orthorhombic sodium manganese dioxide by r²SCAN → density 4.27 g/cm³, energy relative to competing phases -64 meV/atom, E$_{coh}$ per atom 4.57 eV/atom [observed: density = 4.2 g/cm³ (β)]
Sc$_{3}$HfP [Pbcm] by r²SCAN → volume per atom 21.2 Å^3/atom